When monoclinic InGa$_{2}$AlN$_{2}$Sb$_{2}$ (space group Pm, no. 6) is calculated with r²SCAN+SOC, the E$_{form}$ is -0.1 eV/atom.

We ran LDA on Ti2WPd (space group P4/mmm) and found that its E$_{form}$ is -0.4 eV/atom.

When AlNbO4 (space group Cmmm) is calculated with HSE, the E$_{form}$ is -2.9 eV/atom.

We ran r²SCAN+SOC on monoclinic Rb$_{2}$LiIrI$_{4}$Br$_{2}$ (space group C2/m, no. 12) and found that its E$_{form}$ is -1.3 eV/atom.

We ran mBEEF on tetragonal Ba$_{3}$SiSe$_{5}$ (space group I4/mcm, no. 140) and found that its E$_{form}$ is -1.7 eV/atom.

We ran HSE on Be2CdHgS4 (space group I-4) and found that its E$_{form}$ is -0.8 eV/atom.

When rhombohedral CdZn$_{3}$S$_{3}$Se (space group R3m, no. 160) is calculated with r²SCAN+D3(BJ)-ATM (remark: doubtful: it includes the strain energy of another functional's geometry), the E$_{form}$ is -0.9 eV/atom.

We ran HSE on ZrAgSn (space group F-43m) and found that its E$_{form}$ is -0.1 eV/atom.